Within r²SCAN, Ce2AcUS8 [Pmmm] is found to have a formation energy per atom of -1.97 eV atom⁻¹.